Simulation summary

crystal; symmetry; functional; small-sphere absorption in water over the 400–700 nm range [μm²/μm³]; small-sphere absorption in water over the 700–1350 nm range [μm²/μm³]
LaPd6Te2; I4mm; r2SCAN meta-GGA; 18; 6.4
Ni5SnSb; P4/mmm; r2SCAN meta-GGA; 23; 3.8